Calculated properties

Crystal  Case  Functional  Remark  Result
the reaction (CH3)3CNH2* → CH3C(CH2)(CH3)NH2* + H* on Mo(110) precovered with 2.3 acac per nm²  1.75 nm² cell, acac: acetylacetonate  RPBE//rev-vdW-DF2  the layer has a lower arrangement that the search missed; the reactant is unbound in this method, so this means little  activation energy from the adsorbed reactant 1.07 eV
the reaction SiH4* → SiH3* + H* on Si-terminated HfSi(210) (axes b < c < a)  -  RPBE//rev-vdW-DF2  -  activation energy from the adsorbed reactant 0.23 eV; transition-state level on the energy profile, with the gas-phase reactant as zero -0.35 eV
elementary step Al(acac)(CH3)2* → Al(acac)(CH3)* + CH3* on the rhodium (100) surface  acac: acetylacetonate  RPBE//rev-vdW-DF2  the reactant is unbound in this method, so this means little  activation energy from the adsorbed reactant 0.35 eV
surface reaction CH3CH(CH3)OH_ads → CH3CH(CH3)O_ads + H_ads on Ru(0001) with 5.9 × 10¹⁴ cm⁻² of preadsorbed CH3  A = 1.02 nm²  r²SCAN+rVV10//rev-vdW-DF2  the same calculation in rev-vdW-DF2 missed its lab check on clean surfaces' barriers  activation energy from the adsorbed reactant 0.57 eV; change in apparent activation energy relative to the clean surface, both measured from the gas phase 0.23 eV
reaction Ni(CH2CHCH2)(Cp)* → Ni(CH2CHCH2)* + (Cp)* on Ni/Si-terminated NiSi(111) precovered with 2.6 Si per nm²  A = 1.16 nm²  r²SCAN+rVV10//rev-vdW-DF2  the same calculation in rev-vdW-DF2 missed its lab check on clean surfaces' barriers; DFT didn't follow the whole path  activation energy from the adsorbed reactant 1.10 eV
dissociation step *Al(C2H5)2 → *Al(C2H5) + *C2H5 on the (110) facet of RuAl terminated by both Al and Ru  -  r²SCAN+rVV10//rev-vdW-DF2  the same calculation in rev-vdW-DF2 missed its lab check; the slab's lower magnetic state isn't used  activation energy from the adsorbed reactant 0.02 eV
the reaction (CH3)2NNH2* → N(CH3)2* + NH2* on Ir(111) precovered with 1.9 (Cp) per nm²  1.61 nm² cell  RPBE//rev-vdW-DF2  the layer has a lower arrangement that the search missed  activation energy from the adsorbed reactant 0.43 eV
reaction [CH3][N]1[SiH]2[N]([CH3])[C]12[CH3]* → [CH3][N]1[Si]2[N]([CH3])[C]12[CH3]* + H* on Ni(111)  -  rev-vdW-DF2  this method missed its lab check; it probably has a faster way to split  activation energy from the adsorbed reactant 0.02 eV; transition-state level on the energy profile, with the gas-phase reactant as zero -3.59 eV